First-principles data

compound; space group; system; functional; remark; substitution energy [eV]
WCrMn4; F-43m; Fe substituting for W, 1 in 4; TM; doubtful: it includes the strain energy of another functional's geometry; 0.68